the gas-phase dissociative ionization e⁻ + Ni(NMe2) → Ni + NMe2⁺ + 2 e⁻ by B2GP-PLYP-D3(BJ)//ωB97X-D3(BJ) (remark: not checked against measurements; the double hybrid and the other functionals disagree; spin-contaminated; an electronic state is unsure; a ground state's spin is unsure; the ion is taken intact, though it has a lower isomer) -> thermochemical onset at 0 K 10.13 eV
gas-phase reaction SnH3(OH) → SnH3 + OH by PBE0-D3(BJ) -> Sn-O bond length to the leaving ligand in the reactant 1.974 Å, total Wiberg-Mayer bond index to the leaving ligand 0.75, relaxed force constant of the breaking bond 318 N/m, Bader charge of the leaving ligand in the reactant -0.65 e, electronic dissociation energy to unrelaxed fragments 379 kJ/mol